Computed values

LiZnVO₄ (space group Ima2) / r²SCAN / magnetic moment per atom: 0.00 μB per atom
ZrGe (space group Cmcm), element: Ge / PBEsol, harmonic / Ge RMS thermal displacement per Cartesian direction at 298 K from PBEsol: 0.068 Å